crystal  space group  method  net magnetic moment [μB/atom]
Ta3CoAl2N  Fd-3m  DFT-r2SCAN  0.00
monoclinic SrCr3(P2O7)2  P2_1/c, #14  r²SCAN+U  0.00
Zr4TiIn5  P4/mmm  DFT-r2SCAN  0.00
triclinic Li4Co3O7  P-1, #2  r²SCAN+U  0.00
triclinic Rb4Fe2S5  P-1, #2  r²SCAN+rVV10  0.00
tetragonal K2NiPuO6  I4/mmm, #139  r²SCAN+U  0.20
trigonal CoIr2  P-3m1, #164  DFT-r2SCAN  0.00
tetragonal HfCrIr2  P4/mmm, #123  DFT-r2SCAN  0.00
LaGdZn6Si3  P-6  DFT-r2SCAN  0.00
tetragonal Fe3Rh12Cu  P4/mmm, #123  DFT-r2SCAN  0.00
tetragonal FeVSbO6  P4_2nm, #102  r²SCAN+U  0.00
orthorhombic Ti3Pd2Al3  Pmmm, #47  DFT-r2SCAN  0.00
o-LuMnO3  -  r²SCAN+U  0.80
monoclinic CuZnAs2O7  P2_1/c, #14  r²SCAN+U  0.00
tetragonal Ni2Pt3Zn  P4/mmm, #123  DFT-r2SCAN  0.43
tetragonal ordered V3W0.75Mo0.25  P4/mmm, #123  DFT-r2SCAN  0.26
monoclinic VPd8Al2  C2/m, #12  DFT-r2SCAN  0.00
Rb3(O2)F5  Cc  DFT-r2SCAN  0.00
monoclinic Ni3TeSe  P2_1/m, #11  DFT-r2SCAN  0.00
triclinic CsSrCu2Cl6  P-1, #2  r²SCAN+U+rVV10  0.10
EuAl2Se2S2  Cccm  r²SCAN+rVV10  1.00
monoclinic V11CrB8  P2/m, #10  DFT-r2SCAN  0.00
tetragonal Sr2InMoO6  I4/mmm, #139  r²SCAN+U  0.00
monoclinic Zr2FeGa3  Cm, #8  DFT-r2SCAN  0.00